Simulation summary

Compound & System & Method & Result \\
\hline
product complex (PC) for the ligand exchange MoOF$_4$(g) + Zn(C$_2$H$_5$)$_2$(g) → MoO(C$_2$H$_5$)F$_3$(g) + Zn(C$_2$H$_5$)F(g) & singlet & ωB97X-D3(BJ) & entropy with respect to the infinitely separated reactants (298 K, 1 bar) -168.5 J/(mol K); additional inter-reactant F–Zn bond distance 2.09 Å; Mayer bond order of the additional F–Zn bond between the two reactants 0.23; sum of Hirshfeld atomic charges Σq over the fragment from reactant 1 -0.32 e \\
product complex of the gas-phase ligand exchange Pt(CH3)2(cod) + SiCl4 → Pt(CH3)(cod)Cl + SiCl3CH3 & singlet; cod: 1,5-cyclooctadiene & ωB97X-D3(BJ) & entropy with respect to the infinitely separated reactants (298 K, 1 bar) -154.7 J/(mol K); sum of Hirshfeld atomic charges Σq over the fragment from reactant 1 0.27 e \\
reactant complex of the gas-phase ligand exchange GaF3 + Si(CH3)3(N(CH3)2) → Ga(N(CH3)2)F2 + SiF(CH3)3 & singlet & ωB97X-D3(BJ) & entropy with respect to the infinitely separated reactants (298 K, 1 bar) -186.1 J/(mol K); sum of Hirshfeld atomic charges Σq over the fragment from reactant 1 -0.38 e \\
reactant complex of the gas-phase reaction MoH2Cp2 + Si(OCH3)(OSiH3)3 → MoH2(CH3O)Cp + Si(OSiH3)3(cyclo[CHCHCHCHCH]) & singlet; second reactant: a molecular model of a methoxy group; surface modeled: silica & ωB97X-D3(BJ) & entropy with respect to the infinitely separated reactants (298 K, 1 bar) -191.6 J/(mol K); sum of Hirshfeld atomic charges Σq over the fragment from reactant 1 0.06 e \\
intermediate in the gas-phase exchange of ligands between WH(O)2Cl and BH3 to give WH2(O)2 and BH2Cl & singlet, with both the old and the new bonds & ωB97X-D3(BJ) & entropy with respect to the infinitely separated reactants (298 K, 1 bar) -154.3 J/(mol K); additional inter-reactant W–B bond distance 2.38 Å; Mayer bond order of the additional W–B bond between the two reactants 0.29; additional inter-reactant W–H bond distance 2.19 Å; Mayer bond order of the additional W–H bond between the two reactants 0.17; sum of Hirshfeld atomic charges Σq over the fragment from reactant 1 0.07 e \\
the reactant complex of the gas-phase abstraction TaI5 + GeH3 → TaI4 + GeH3I & doublet & ωB97X-D3(BJ) & entropy with respect to the infinitely separated reactants (298 K, 1 bar) -148.6 J/(mol K); additional inter-reactant Ta–Ge bond distance 3.41 Å; Mayer bond order of the additional Ta–Ge bond between the two reactants 0.19; additional inter-reactant Ta–H bond distance 2.09 Å; Mayer bond order of the additional Ta–H bond between the two reactants 0.24; sum of Hirshfeld atomic charges Σq over the fragment from reactant 1 -0.08 e \\
an intermediate of the gas-phase ligand exchange TaHF4 + BH3 → TaH2F3 + BH2F & singlet, with both the old and the new bonds & ωB97X-D3(BJ) & entropy with respect to the infinitely separated reactants (298 K, 1 bar) -149.0 J/(mol K); additional inter-reactant Ta–B bond distance 2.59 Å; Mayer bond order of the additional Ta–B bond between the two reactants 0.20; sum of Hirshfeld atomic charges Σq over the fragment from reactant 1 0.11 e \\
reactant complex (RC) of the protolysis W(OH)3F3(g) + H2O(g) → W(OH)4F2(g) + HF(g) & singlet & ωB97X-D3(BJ) & entropy with respect to the infinitely separated reactants (298 K, 1 bar) -133.7 J/(mol K); additional inter-reactant H–O bond distance 1.62 Å; Mayer bond order of the additional H–O bond between the two reactants 0.17; sum of Hirshfeld atomic charges Σq over the fragment from reactant 1 -0.09 e \\
product complex of the gas-phase abstraction Cu(hfac)(cod) + OH → Cu(cyclo[CH2CH2CHCHCH2CHCHCH])(hfac) + H2O & doublet; cod: 1,5-cyclooctadiene, hfac: hexafluoroacetylacetonate & ωB97X-D3(BJ) & entropy with respect to the infinitely separated reactants (298 K, 1 bar) -117.1 J/(mol K); sum of Hirshfeld atomic charges Σq over the fragment from reactant 1 0.17 e; N$_α$ − N$_β$ on the first reactant fragment 1.00 \\
product complex of the gas-phase ligand exchange Mo(CH2CHCH2)Cp(CO)2 + GeH4 → MoHCp(CO)2 + GeH3CH2CHCH2 & singlet & ωB97X-D3(BJ) & entropy with respect to the infinitely separated reactants (298 K, 1 bar) -146.1 J/(mol K); additional inter-reactant C–H bond distance 1.38 Å; Mayer bond order of the additional C–H bond between the two reactants 0.41; sum of Hirshfeld atomic charges Σq over the fragment from reactant 1 -0.08 e \\
reactant complex (RC) of the protolysis Ru(OH)$_2$Cl$_2$(g) + H$_2$O(g) → Ru(OH)$_3$Cl(g) + HCl(g) & singlet & ωB97X-D3(BJ) & entropy with respect to the infinitely separated reactants (298 K, 1 bar) -143.4 J/(mol K); sum of Hirshfeld atomic charges Σq over the fragment from reactant 1 -0.21 e \\
the reactant complex of the gas-phase oxidative addition Mo(EtCp)2 + CH3CH2I → Mo(C2H5)(EtCp)2I & triplet & ωB97X-D3(BJ) & entropy with respect to the infinitely separated reactants (298 K, 1 bar) -153.3 J/(mol K); sum of Hirshfeld atomic charges Σq over the fragment from reactant 1 -0.03 e; N$_α$ − N$_β$ on the first reactant fragment 1.98 \\
reactant complex of the gas-phase insertion ScCp2Cl + SiF2 → Sc(SiClF2)Cp2 & singlet & ωB97X-D3(BJ) & entropy with respect to the infinitely separated reactants (298 K, 1 bar) -186.3 J/(mol K); additional inter-reactant Sc–F bond distance 2.17 Å; Mayer bond order of the additional Sc–F bond between the two reactants 0.28; sum of Hirshfeld atomic charges Σq over the fragment from reactant 1 0.13 e \\
the reactant complex of the gas-phase abstraction Ir(acac)(cod) + CH3 → Ir(cyclo[CH2CH2CHCHCH2CHCHCH])(acac) + CH4 & doublet; acac: acetylacetonate, cod: 1,5-cyclooctadiene & ωB97X-D3(BJ) & entropy with respect to the infinitely separated reactants (298 K, 1 bar) -148.3 J/(mol K); additional inter-reactant Ir–C bond distance 2.15 Å; Mayer bond order of the additional Ir–C bond between the two reactants 0.91; sum of Hirshfeld atomic charges Σq over the fragment from reactant 1 0.15 e; N$_α$ − N$_β$ on the first reactant fragment 0.79 \\
intermediate of the gas-phase addition Mo((CH3)3CN)2(N(CH3)2)2 + BH3 → MoH(BH2NC(CH3)3)((CH3)3CN)(N(CH3)2)2 & singlet, with both the old and the new bonds & ωB97X-D3(BJ) & entropy with respect to the infinitely separated reactants (298 K, 1 bar) -188.0 J/(mol K); additional inter-reactant Mo–B bond distance 2.54 Å; Mayer bond order of the additional Mo–B bond between the two reactants 0.13; sum of Hirshfeld atomic charges Σq over the fragment from reactant 1 0.35 e \\
reactant complex of the gas-phase oxidative addition Ru(Me-amd)2(CO) + HI → RuH(Me-amd)2I(CO) & singlet; Me-amd: N,N'-dimethylacetamidinate & ωB97X-D3(BJ) & entropy with respect to the infinitely separated reactants (298 K, 1 bar) -142.5 J/(mol K); sum of Hirshfeld atomic charges Σq over the fragment from reactant 1 -0.17 e \\
precursor complex in the gas-phase ligand metathesis of GaF$_3$ with SiH(CH$_3$)$_3$ giving GaHF$_2$ and SiF(CH$_3$)$_3$ & singlet & ωB97X-D3(BJ) & entropy with respect to the infinitely separated reactants (298 K, 1 bar) -136.8 J/(mol K); additional inter-reactant Ga–Si bond distance 2.99 Å; Mayer bond order of the additional Ga–Si bond between the two reactants 0.15; sum of Hirshfeld atomic charges Σq over the fragment from reactant 1 -0.27 e \\
GaF$_3$·CH$_3$CH(CH$_3$)OH adduct preceding gas-phase protolysis to Ga(CH$_3$CH(CH$_3$)O)F$_2$ and HF & singlet & ωB97X-D3(BJ) & entropy with respect to the infinitely separated reactants (298 K, 1 bar) -161.1 J/(mol K); sum of Hirshfeld atomic charges Σq over the fragment from reactant 1 -0.33 e \\
post-reaction adduct of the vapor-phase protonolysis WCl$_6$ + (CH$_3$)$_3$CNH$_2$ → W((CH$_3$)$_3$CNH)Cl$_5$ + HCl & singlet & ωB97X-D3(BJ) & entropy with respect to the infinitely separated reactants (298 K, 1 bar) -161.4 J/(mol K); sum of Hirshfeld atomic charges Σq over the fragment from reactant 1 -0.15 e \\
product complex (PC) for the ligand exchange SiBr$_4$(g) + AlI$_3$(g) → SiBr$_3$I(g) + AlBrI$_2$(g) & singlet & ωB97X-D3(BJ) & entropy with respect to the infinitely separated reactants (298 K, 1 bar) -156.6 J/(mol K); sum of Hirshfeld atomic charges Σq over the fragment from reactant 1 -0.04 e \\
reactant complex of the gas-phase protolysis Pt(MeCp)(CH3)2(OH) + H2O → Pt(MeCp)(CH3)(OH)2 + CH4 & singlet & ωB97X-D3(BJ) & entropy with respect to the infinitely separated reactants (298 K, 1 bar) -135.9 J/(mol K); sum of Hirshfeld atomic charges Σq over the fragment from reactant 1 0.10 e \\